{"formula": "monoclinic Sr2SiS4", "sg": "P21", "xc": "r2SCAN+rVV10", "net spin moment [Bohr magnetons per atom]": 0.00}
{"formula": "orthorhombic RuMo7S16", "sg": "Amm2", "xc": "r2SCAN+rVV10", "net spin moment [Bohr magnetons per atom]": 0.00}